- amorphous form of InGaZnO<sub>4</sub>, Zn atom (neighbours O at 1.89, 1.96 and 2.11 Å; H at 1.59 Å; nearest metal Ga at 2.92 Å; 1.59 Å from the defect) at interstitial H (charge -1; as H on metal; nearest metals Zn at 1.6 Å, In at 1.9 Å, Zn at 2.6 Å, Ga at 3.0 Å and In at 3.3 Å): r2SCAN ΔSCF (remark: not checked against measurements; a learned potential made the glass; usually not the lowest form at this charge; without the cell's charged background, about 0.2 eV higher per unit of positive charge) Zn 2p chemical shift in binding energy, referenced to the average of all Zn sites in the defect-free film -0.01 eV